Simulation summary

crystal  case  functional  remark  result
RhCl3 adsorbed on Si-terminated MnP-type RhSi(011) (axes b < a < c) precovered with 3.8 N(CH3)2 per nm²  periodic surface cell of 1.58 square nanometres  rev-vdW-DF2  this method missed its lab check on clean surfaces; the layer rearranges into a higher form than its reference, and a lower one may exist; an adsorbed state may be short-lived; it may split as it lands  ΔE_ads (negative for stable adsorption) -4.40 eV; ΔE_ads relative to the clean surface (positive = weaker adsorption) 0.39 eV
amorphous Si36N22C28H54 (SiCN:H, [H] = 39 at.%)  reaction Si-N + H2 → Si-H + H-N of one molecule with one Si-N bond, cleavage of one typical 1.78 Å bond between the attacked Si (bonded to 3 N, 1 C) and N (bonded to 3 Si, at 120° and 125° to the cleaved bond)  rev-vdW-DF2 on r2SCAN+rVV10 geometries  not checked against measurements; the glass is a bond-switching model  reactant complex energy with respect to the isolated molecule and the empty glass -0.07 eV